compound, space group, method, average volume per atom [Å3/atom]
Ge4 Pd3 Ru1, "Pm, no. 6", SevenNet-l3i5 (machine-learned potential), 16.2